Calculated properties

Q: What does r2SCAN give for the (001) surface of TiNbSbO6 [P-1] (ending in half a plane of Sb over 2 O)?
A: The Δz of surface Sb (positive away from the slab center) is -0.70 angstrom.

Task: estimate the HSE06 result for the (01-1) surface of Gd5Y11O24 [P1] (O termination above GdO, O and Y2O, from the bulk band edges).
Answer: electron affinity χ 0.4 eV

Q: What does r2SCAN give for the (100) surface of LaNiIn4 [Cmcm] (LaNiIn4 termination above LaNiIn4)?
A: The workfunction is 4.0 eV.

Q: What does r2SCAN give for the (10-11) surface of BaScPd2Ga2 [P-3m1] (a half layer of Sc termination above Pd)?
A: The isotropic surface stress f (tensile positive) is 0.0 N/m.

Task: estimate the r2SCAN+rVV10 with HSE06 band edges result for Sb-site Te (TeSb) in BaAgSb [P63/mmc] (in the growth that favours it most).
Answer: ΔHf (EF = E_VBM + Eg/2) 1.31 eV

Task: estimate the r2SCAN+rVV10 result for the (010) surface of Ba2ScInS5 [Cmc21] (ending in S over InS, from the bulk band edges).
Answer: ionization potential (IP) 6.2 eV

Q: What does r2SCAN give for diffusion of the Sn_Si-v_Si complex in Si (q=-1, unpaired electrons: 1)?
A: The E_mig for 3D diffusion is 1.46 eV.

Task: estimate the r2SCAN+rVV10 with HSE06 band edges result for the H interstitial (H_i) in K3BAs2 [C2/c].
Answer: E_ZPL (electron capture, initial charge 0) 1.23 eV, reorganization energy for electron capture by the q = 0 defect 0.57 eV, mean phonon energy ħω for electron capture at q = 0 29 meV, lower bound on the Huang–Rhys factor S for electron capture in charge state 0 19.8, classical NMP barrier (e⁻ capture, initial charge state 0) 0.19 eV and peak emission energy Eem for electron capture at charge 0 (if radiative) 0.66 eV

Task: estimate the r2SCAN+rVV10 result for CrSb3S8 [R-3m].
Answer: total magnetic moment per atom 0.2 Bohr magnetons per atom

Q: What does r2SCAN give for the (100) surface of Be4Te3Se [P-4m2] (Be2TeSe termination above Be2Te2 and, on the other side, Be2Te2 termination above Be2TeSe)?
A: The surface energy averaged over both terminations is 0.43 J m-2, the E_CBM − ESS (lowest unoccupied surface state) is 0.22 eV and the azimuthally averaged mean surface stress (tensile > 0) is 0.3 N/m.

Task: estimate the HSE06 result for a Hf vacancy defect (VHf) in HfS2 [R-3m].
Answer: (2-/0) charge transition level above the VBM 1.41 eV and (2-/0) charge transition level below the CBM 0.41 eV

Q: What does r2SCAN give for a configurationally random alloy of (TixV1−x)2GaC (x = 0.75) [P63/mmc]?
A: The formation energy is -0.8 eV/atom.

Q: What does r2SCAN on a learned potential's paths give for Ba migration by the vacancy mechanism in Ba2Bi2O5 [P21/c] (charge: 2, path: the easiest)?
A: The activation energy for migration is 1.10 eV.

Task: estimate the r2SCAN+rVV10 result for the (011) surface of BaSnS3 [Pnma] (ending in S over Sn, from the bulk band edges).
Answer: electron affinity χ 4.6 eV

Task: estimate the r2SCAN result for the (001) surface of SmPdAl [Pnma] (Sm termination above Pd).
Answer: Δz of surface Sm (positive away from the slab center) -0.01 angstrom

Q: What does HSE06 give for the Y-W pair (YZr–WHf) in HfZrO4 [Pc] (an ordered alloy) (remark: some electrons of W_Hf–Y_Zr(-7) may be the host's own; W_Hf–Y_Zr(-7) may not be converged)?
A: The magnetic moment (q = -7) is 0 μ_B.

Q: What does r2SCAN give for dilute-limit P incorporation in BaNi2Ge2 [Pnma] (remark: it replaces Ge)?
A: The solution enthalpy at the solid solubility limit is 0.07 eV and the volume change is -3.9 Å³ per solute atom.

Q: What does r2SCAN+rVV10 give for the (111) surface of Pb3SnTe4 [P4/mmm] (PbTe termination above SnTe, from the bulk band edges)?
A: The electron affinity χ is 3.7 eV.

Task: estimate the r2SCAN with HSE06 band edges result for Ge-site Sb (SbGe) in Li4GeO4 [Cmcm].
Answer: emission FWHM at 300 K for hole capture in charge state 0 0.81 eV

Q: What does HSE06 give for Sb diffusing interstitially in Sc2O3 [Ia-3] (bixbyite, q=+1)?
A: The E_mig for 3D diffusion is 2.50 eV.

Q: What does HSE06 give for the (001) surface of MgGa2SiAs4 [I-42m] (a half layer of Ga termination above 2 As, from the bulk band edges)?
A: The ionization potential (IP) is 5.2 eV.

Task: estimate the r2SCAN result for a configurationally random alloy of Ti1−xRex (x = 0.75) [P63/mmc] (remark: The cell didn't keep the structure that is given, since the atoms of one kind of site moved 0.42 Å together, its atoms lie 0.39 Å (rms) from their sites and it was strained by 11%, so its values are those of a distorted form).
Answer: mixing energy per atom (ΔE_mix) -192.6 meV atom⁻¹, interaction parameter of mixing Ω_mix -1.027 eV per shared site, mass density 16.91 g/cc and unit-cell volume increase over the Vegard value -0.9 %

Task: estimate the HSE06 result for a Ti vacancy defect (VTi) in ilmenite-type TiSnO3 [R-3] (remark: further charges may be stable).
Answer: (-/0) charge transition level above the VBM 0.01 eV, (-/0) charge transition level below the CBM 1.88 eV, (2-/-) charge transition level above the VBM 0.06 eV, (2-/-) charge transition level below the CBM 1.83 eV, (3-/2-) charge transition level above the VBM 0.13 eV and (3-/2-) charge transition level below the CBM 1.76 eV

Q: What does RPA+ on HSE06's orbitals give for v_F migration in KF (rock-salt, q=+1)?
A: The migration energy for a nearest-neighbour jump of 3.76 Å is 0.73 eV.